Calculated properties

Crystal	Space group	Method	Magnetic moment [μB/atom]
AgBe2AlO4	R-3m	DFT-r2SCAN	0.00
O6SrTa2	P-31m	r2SCANh	0.00
ternary skutterudite Ge3Ir2Se3	R-3	DFT-r2SCAN	0.00
O4RhV	P21	r2SCANh	0.00